1. C<sub>6</sub>H<sub>6</sub>CdINO<sub>3</sub> in P-1, no. 2, n-type conduction: r2SCAN with spin–orbit coupling (remark: The electrons are so heavy that they may hop rather than move in bands, which the calculation assumes) thermopower S with 1e+18 carriers/cm³ at 900 K -753 μV/K, thermopower S with 1e+19 carriers/cm³ at 900 K -554 μV/K, thermopower S with 1e+20 carriers/cm³ at 900 K -356 μV/K, thermopower S with 1e+21 carriers/cm³ at 900 K -153 μV/K
2. SiSeS in P2<sub>1</sub>/c, no. 14: r2SCAN+rVV10 c<sub>v</sub> at 298 K 0.455 J/g·K
3. lead chlorobromide (PbBrCl) in Pnma, no. 62, free holes: HSE06 with spin–orbit coupling thermopower S with 1e+18 carriers/cm³ at room temperature 624 μV/K, thermopower S with 1e+19 carriers/cm³ at room temperature 426 μV/K, thermopower S with 1e+20 carriers/cm³ at room temperature 236 μV/K, thermopower S with 1e+21 carriers/cm³ at room temperature 100 μV/K
4. Ho<sub>3</sub>CuGeS<sub>7</sub> in P6<sub>3</sub>, no. 173: r²SCAN ε<sub>s</sub> 15.0
5. SrLaAlO4 in I4mm: r²SCAN 1D u<sub>rms</sub>(Sr) at 298 K 0.067 Å, 1D u<sub>rms</sub>(La) at 298 K 0.063 Å, 1D u<sub>rms</sub>(Al) at 298 K 0.062 Å, 1D u<sub>rms</sub>(O) at 298 K 0.076 Å
6. YbCdGe in P-62m, no. 189, n-type conduction: r2SCAN with spin–orbit coupling (remark: The undoped crystal's own electrons and holes change the coefficient by 10 μV/K or more up to 10²⁰ per cm³ at 300 K, up to 10²¹ at 600 K and up to 10²¹ at 900 K, and the second set's often at heavier doping and lower temperature too. Those values hang on the overlap, and on giving electrons and holes the same relaxation time. r2SCAN can close a real gap) thermopower S with 1e+18 carriers/cm³ at 600 K -128 μV/K, thermopower S with 1e+19 carriers/cm³ at 600 K -128 μV/K, thermopower S with 1e+20 carriers/cm³ at 600 K -127 μV/K, thermopower S with 1e+21 carriers/cm³ at 600 K -108 μV/K
7. TbIrSi<sub>3</sub> in I4mm, no. 107: r2SCAN with spin–orbit coupling (remark: The undoped crystal's own electrons and holes change the coefficient by 10 μV/K or more up to 10²¹ per cm³ at 300 K, up to 10²¹ at 600 K and up to 10²¹ at 900 K, and the second set's often at heavier doping and lower temperature too. Those values hang on the overlap, and on giving electrons and holes the same relaxation time. In the DFT code and without spin-orbit coupling, HSE06 gives these bands no gap) ratio of electrical conductivity to relaxation time at room temperature without doping 340 ×10¹⁸ per Ω m s, ratio of electrical conductivity to relaxation time at 600 K without doping 340 ×10¹⁸ per Ω m s, ratio of electrical conductivity to relaxation time at 900 K without doping 340 ×10¹⁸ per Ω m s
8. Al<sub>3</sub>O<sub>3</sub>N in R-3m, no. 166, at T = 600 K: r²SCAN lattice thermal conductivity along the a axis within a single 100 nm grain 12 W m-1 K-1, κ<sub>L</sub> along b in a single 100 nm grain 12 W m-1 K-1, lattice contribution to the thermal conductivity along c within one grain of size 100 nm 14 W m-1 K-1
9. C<sub>14</sub>H<sub>18</sub>O<sub>12</sub>S<sub>2</sub>Zn in P-1, no. 2: r2SCAN+rVV10 (remark: without LO-TO splitting) highest-frequency Γ mode without LO–TO splitting 3687 1/cm
10. NaCaSiO<sub>3</sub>(OH) in P2<sub>1</sub>, no. 4: r²SCAN conduction-band Fröhlich electron–phonon coupling constant 2.89, E<sub>b</sub> (electron polaron) 184 meV, electron polaron effective mass 0.86 m₀, hole Fröhlich parameter α<sub>h</sub> 11.3, average longitudinal optical (LO) phonon energy 61 meV
11. defect chalcopyrite CdAl<sub>2</sub>Te<sub>4</sub>: r2SCAN+rVV10 percent a-axis strain at 1% volumetric strain 0.38, percent change in lattice parameter c per 1% change in volume 0.24
12. safflorite (cobalt diarsenide) in Pnnm, no. 58: r2SCAN with spin–orbit coupling (remark: The undoped crystal's own electrons and holes change the coefficient by 10 μV/K or more up to 10²¹ per cm³ at 300 K, up to 10²¹ at 600 K and up to 10²¹ at 900 K, and the second set's often at heavier doping and lower temperature too. Those values, of which some even have their sign reversed, hang on the overlap, and on giving electrons and holes the same relaxation time. r2SCAN can close a real gap. HSE06 gives these bands no gap) Seebeck coefficient S<sub>a</sub> of the undoped material at room temperature -6 μV/K, Seebeck coefficient S<sub>a</sub> of the undoped material at 600 K -11 μV/K, Seebeck coefficient S<sub>a</sub> of the undoped material at 900 K -18 μV/K, Seebeck tensor component S<sub>bb</sub> at room temperature without doping -3 μV/K, Seebeck tensor component S<sub>bb</sub> at 600 K without doping -6 μV/K, Seebeck tensor component S<sub>bb</sub> at 900 K without doping -10 μV/K